{"compound": "Bi2IrSc4", "space_group": "I4/mcm, no. 140", "method": "r²SCAN", "atomic volume [Å³/atom]": 24.5}
{"compound": "CdFHO", "space_group": "Pmn21, no. 31", "method": "r²SCAN", "atomic volume [Å³/atom]": 11.5}